[DFT-LDA] SSe₃Sn₂ in P3m1, #156, point defect N_{S}, 1-in-4 replacement (remark: doubtful): M_tot per cell = 0.060 μB, largest on-site spin moment = 0.028 μB
[r2SCAN meta-GGA] NbO₈TaY₂ in C2, #5, neutral point defect Va_{Y} (site 2 of 2), 24-atom simulation cell: M_tot per cell = 3 μB, largest on-site spin moment = 0.576 μB
[PBE+D3(BJ)] C₅Si₄Sn in R3m, #160, point defect Ga_{Si} (site 2 of 4), 1-in-12 replacement (remark: doubtful): M_tot per cell = 0.001 μB, largest on-site spin moment = 0.000 μB
[DFT (PBE)] Na₂NbO₆Ta in R3, #146, point defect Pb_{Na} (site 2 of 2), 1-in-6 replacement (remark: doubtful): M_tot per cell = 0.219 μB, largest on-site spin moment = 0.082 μB
[r2SCAN meta-GGA] B1 SSr, point defect Sc_{Sr}, 1-in-16 replacement (remark: doubtful: the moment doesn't fit the electron count, so bands are partly filled on this k-mesh): M_tot per cell = 0.778 μB, largest on-site spin moment = 0.306 μB
[BLYP] BGaSb₂ in P-4m2, #115, neutral point defect Bᵢ, 32-atom simulation cell: M_tot per cell = 0.928 μB, largest on-site spin moment = 0.233 μB
[DFT (PBE)] CdMgO₄Zn₂ in Pm, #6, point defect Au_{Zn} (site 1 of 2), 1-in-8 replacement: M_tot per cell = 0.999 μB, largest on-site spin moment = 0.327 μB
[DFT-LDA] AlGa₂N₃ in Cm, #8, point defect C_{N} (site 4 of 6), 5.56% C substitution (remark: doubtful: the moment doesn't fit the electron count, so bands are partly filled on this k-mesh): M_tot per cell = 0.845 μB, largest on-site spin moment = 0.322 μB
[optB88-vdW] NbO₄Y in P2/c, #13, neutral point defect Va_{Nb}, 24-atom simulation cell: M_tot per cell = 5 μB, largest on-site spin moment = 0.912 μB
[r2SCAN meta-GGA] CoF2 in P42/mnm, Fe substituting for Co, under -1.6% of biaxial strain in the (001) plane, 1 in 8: M_tot per cell = 25 μB, largest on-site spin moment = 3.409 μB
[DFT-LDA] Ca₂FN in R-3m, #166, neutral point defect Va_{N}, 28-atom simulation cell: M_tot per cell = 1 μB, largest on-site spin moment = 0.154 μB
[DFT (PBE)] InO₃Sc in P6₃/mmc, #194, neutral point defect Va_{In}, 30-atom simulation cell: M_tot per cell = 3 μB, largest on-site spin moment = 0.264 μB
[DFT (PBE)] CsFeS₂ in Imm2, #44, neutral point defect Va_{Fe}, 32-atom simulation cell: M_tot per cell = 2 μB, largest on-site spin moment = 2.692 μB
[DFT (PBE)] Al₂InN₆Sc₂Y in P1, #1, point defect C_{N} (site 2 of 6), 16.7% C substitution (remark: doubtful: the moment doesn't fit the electron count, so bands are partly filled on this k-mesh): M_tot per cell = 0.600 μB, largest on-site spin moment = 0.196 μB
[LAK] MoSSe in P63mc, Bi substituting for S, 1 in 8: M_tot per cell = 1 μB, largest on-site spin moment = 0.286 μB
[DFT (PBE)] L10 PtPd in P4/mmm, Fe substituting for Pt, under -0.75% of biaxial strain in the (001) plane, 6.25% Fe: M_tot per cell = 6.422 μB, largest on-site spin moment = 3.309 μB
[DFT-LDA] SiGeC2 in P-4m2, B substituting for C (next to 4 Si), 1 in 16 (remark: doubtful): M_tot per cell = 0.000 μB, largest on-site spin moment = 0.000 μB
[PBE+D4] Ca3BN3 in P4/mmm, neutral Ca vacancy (6-fold site), 28-atom cell (remark: doubtful): M_tot per cell = 2 μB
[r2SCAN+D4] S₃Sb₄Te₃, point defect I_{Te} (site 1 of 3) in a sheet, 1-in-6 replacement (remark: doubtful): M_tot per cell = 0.333 μB, largest on-site spin moment = 0.026 μB
[WC] SnSi3Ge4 in Cm, neutral Ge vacancy (site 6 of 8), 48-atom cell (remark: doubtful: the moment doesn't fit the electron count, so bands are partly filled on this k-mesh): M_tot per cell = 0.976 μB, largest on-site spin moment = 0.052 μB
[PBE0] zinc-blende AlP in F-43m, #216, point defect Pb_{Al}, 1-in-16 replacement (remark: doubtful): M_tot per cell = 0.500 μB, largest on-site spin moment = 0.020 μB
[r2SCAN meta-GGA] GeSi₃ in R3, #146, neutral point defect Va_{Si} (site 3 of 5), 24-atom simulation cell (remark: doubtful: the moment doesn't fit the electron count, so bands are partly filled on this k-mesh): M_tot per cell = 0.771 μB, largest on-site spin moment = 0.172 μB
[DFT-LDA] willemite-II N₄Si₃ in I-43d, #220, point defect Al_{Si}, 1-in-12 replacement: M_tot per cell = 1 μB, largest on-site spin moment = 0.098 μB
[HSE06 hybrid DFT] Ge2As2Te5 in P-3m1, B substituting for Ge, 1 in 8 (remark: doubtful): M_tot per cell = 0.500 μB, largest on-site spin moment = 0.111 μB